Simulation summary

cubic ZnS (space group #216), Ag on Zn's site at the intrinsic stacking fault on (111), charge state -1 by r²SCAN (remark: not checked against measurements) → dopant segregation energy at the site closest to the fault plane, taken from the side of the polar fault with the lower dopant energy, negative values meaning segregation is favored 0.006 eV, minimum segregation energy over sites near the planar fault, for the side of the polar fault on which the defect has the lower energy, negative if bound to the fault -0.007 eV
gas-phase dissociative ionization e⁻ + Mg(EtCp)F → Mg(EtCp) + F⁺ + 2 e⁻ by CCSD(T)//ωB97X-D3(BJ) (remark: not checked against measurements) → 0 K thermochemical limit for the reaction 23.45 eV
amorphous 1:4:1 indium-gallium-zinc oxide, Ga atom (bonded to 4 O; to 5 O without the defect; 2.46 Å from the defect) at interstitial H (charge -1; as a hydroxyl; nearest metals Ga at 2.4 Å, In at 2.4 Å, Ga at 2.5 Å, Zn at 2.6 Å and Ga at 2.7 Å) by HSE06 on r2SCAN geometries (remark: such values missed their lab check; a learned potential made the glass; metals trap two of the electrons, and in HSE06 such forms are almost never as stable as charge +1) → gallium-71 quadrupolar coupling C_Q 16.2 MHz
Lu–Lu pair (neutral atoms, isolated), lowest-energy state found, zero impact parameter, as a function of c.m. collision energy by scalar-relativistic r2SCAN (remark: not checked against measurements) → r_min at 1000 eV 0.745 angstrom, r_min at 3000 eV 0.567 angstrom